With HISS, we obtain for a Si vacancy with added 4 H near the interface of pseudomorphic Si0.5Ge0.5 on Si(001) (Si side of interface 1, d = 3.4 Å) (remark: one site in one model; the defect moves or rebonds away from this site; not checked against measurements) a passivation energy referenced to molecular H2 (negative = exothermic, E_F at mid-gap of Si0.5Ge0.5) of -3.74 eV.
With HSE, we obtain for a near-interface N vacancy complexed with 2 H atoms for Si3N4 on the polar faces of Al0.25Ga0.75N (interface 1, a-Si3N4 on the metal face of Al0.25Ga0.75N(0001), 1.2 Å into the Si3N4) (remark: one site in one model; not checked against measurements) a passivation energy referenced to molecular H2 (negative = exothermic, E_F at mid-gap of Al0.25Ga0.75N) of -0.85 eV.
With r²SCAN, we obtain for an O vacancy with added 2 H near the interface of Hf0.5Zr0.5O2/SiO2 on Si(001) (interface 2, first SiO2/Hf0.5Zr0.5O2 contact, 0.1 Å inside a-Hf0.5Zr0.5O2) (remark: one site in one model; the defect moves or rebonds away from this site; includes a wider rearrangement of the stack; a lower state of another sort isn't counted; a lower structure may be missing; not checked against measurements) a passivation energy relative to H2 molecules (negative if exothermic) with the Fermi level at Si midgap of -0.86 eV.
Calculations on a regular Si–Si bond with a single additional H atom, near the SiO2/Si-strained Si0.75Ge0.25(001) interface (in the Si0.75Ge0.25, 1.5 Å away from interface 1) with r²SCAN (remark: one site in one model; the passivant doesn't stay bonded at the defect; the defect moves or rebonds away from this site; not checked against measurements) yield a passivation energy referenced to molecular H2 (negative = exothermic, E_F at mid-gap of Si0.75Ge0.25) of 0.20 eV.
With HSE, we obtain for a V_O–H pair near the SiO2/GaN heterointerface on the polar faces (1.2 Å inside the a-SiO2 layer, measured from interface 1 with the Ga-face (0001) of GaN) (remark: one site in one model; the passivant doesn't stay bonded at the defect; includes a wider rearrangement of the stack; not checked against measurements) a passivation energy referenced to molecular H2 (negative = exothermic, E_F at mid-gap of GaN) of -0.25 eV.
With r²SCAN, we obtain for H at an O vacancy near the interface of HfO2/SiO2 on Si(001) (structural model 2) (depth 1.0 Å into a-SiO2 above interface 1, the upper Si(001) face) (remark: one site in one model; not checked against measurements) a passivation energy relative to H2 molecules (negative if exothermic) with the Fermi level at Si midgap of 0.04 eV.
Calculations on the H-decorated N vacancy close to the interface of Si3N4 on Si(001) (2.1 Å from interface 1 on the amorphous Si3N4 side) with HISS (remark: one site in one model; a lower state of another sort isn't counted; includes a wider rearrangement of the stack; the defect moves or rebonds away from this site; not checked against measurements) yield a passivation energy relative to H2 molecules (negative if exothermic) with the Fermi level at Si midgap of -3.10 eV.
Calculations on an O vacancy with 2 H atoms added near the interface between orthorhombic Hf0.5Zr0.5O2(100) and amorphous SiO2 (within orthorhombic-phase Hf0.5Zr0.5O2 at a distance of 5.9 Å from interface 1) with HISS (remark: one site in one model; not checked against measurements) yield a ΔE_r of passivation by H2 gas (ΔE_r < 0 exothermic), E_F = midgap of orthorhombic Hf0.5Zr0.5O2 of -0.43 eV.
Calculations on H-decorated O vacancy near the interface of amorphous HfO2 on amorphous In2O3 (0.0 Å from interface 1 on the amorphous HfO2 side) with r²SCAN (remark: one site in one model; the defect moves or rebonds away from this site; a lower structure may be missing; the passivant doesn't stay bonded at the defect; its depth differs with its charge; not checked against measurements) yield a passivation energy with respect to molecular H2 for E_F at midgap of amorphous In2O3 (exothermic < 0) of -1.70 eV.
Calculations on C_O with added H near the a-SiO2/a-InGaZnO4 interface (2.5 Å from interface 2 on the amorphous InGaZnO4 side) with r²SCAN (remark: one site in one model; includes a wider rearrangement of the stack; an unsure charge correction; the passivant doesn't stay bonded at the defect; not checked against measurements) yield a passivation energy with respect to molecular H2 for E_F at midgap of amorphous InGaZnO4 (exothermic < 0) of -2.07 eV.
With HSE, we obtain for Mg on Ga's site with added H near the interface of pseudomorphic Al0.25Ga0.75N on GaN(0001) (3.7 Å deep in GaN, interface 1, Ga-face (0001) GaN/Al0.25Ga0.75N) (remark: one site in one model; not checked against measurements) a passivation energy referenced to molecular H2 (negative = exothermic, E_F at mid-gap of GaN) of -0.06 eV.
Calculations on C on Ga's site with added H near the interface of Si3N4 on the polar faces of GaN (3.7 Å deep in GaN, interface 1, Ga-face (0001) GaN/Si3N4) with r²SCAN (remark: one site in one model; the passivant doesn't stay bonded at the defect; not checked against measurements) yield a passivation energy referenced to molecular H2 (negative = exothermic, E_F at mid-gap of GaN) of -1.04 eV.
With HSE, we obtain for Al on Ga's site with added H near the interface of amorphous Al2O3 on β-Ga2O3(-201) (0.5 Å into β-Ga2O3 from interface 1) (remark: one site in one model; not checked against measurements) a passivation reaction energy (negative if exothermic) exchanging atoms with H2 molecules (Fermi level at mid-gap of β-Ga2O3) of -1.15 eV.
Calculations on C_O with added H near the a-HfO2/a-InGaZnO4 interface (6.7 Å from interface 1 on the amorphous InGaZnO4 side) with HISS (remark: one site in one model; includes a wider rearrangement of the stack; an unsure charge correction; the passivant doesn't stay bonded at the defect; a nearby site is lower; a lower state of another sort isn't counted; not checked against measurements) yield a passivation energy with respect to molecular H2 for E_F at midgap of amorphous InGaZnO4 (exothermic < 0) of -0.96 eV.
With r2SCAN+rVV10, we obtain for an O dangling bond (backed by one Si) with added H near the interface of amorphous SiO2 on monolayer MoS2 (1.5 Å into the amorphous SiO2 from interface 1) (remark: one site in one model; a lower structure may be missing; the same calculation in HSE06 missed its lab check) a passivation energy relative to molecular H2, E_F at mid-gap of single-layer MoS2, negative when exothermic of -1.93 eV.
Calculations on the H-decorated V_S near the interface between amorphous Al2O3 and monolayer MoS2 (1.5 Å inside the MoS2 monolayer, measured from interface 1) with HISS (remark: one site in one model; not checked against measurements) yield a passivation energy relative to molecular H2, E_F at mid-gap of single-layer MoS2, negative when exothermic of -0.61 eV.